Computed values

[transition-state theory on optB88-vdW//r2SCAN+rVV10] amorphous SiO2 with 4.1 OH per nm², bis(N,N'-diisopropylacetamidinato)cobalt adsorbed on a full inhibitor layer of (dimethylamino)trimethylsilane (bound by SiMe3(NMe2) + H* → SiC3H9* + C2H7N; 2.8 per nm²), 1.45 nm² cell, gas at 10 Pa (remark: not checked against measurements; one patch of a glass that a learned potential made; the slab has a lower form; with estimated vibrations): log10 of the equilibrium site occupancy (fraction of sites) by the intact molecule at 250 °C, neglecting reactions = -5.6